First-principles data

Compound; Symmetry; Method; Computed band gap [eV]
tetragonal Mg4Cl3FAt4; I-42m, #121; BEEF-vdW; 1.37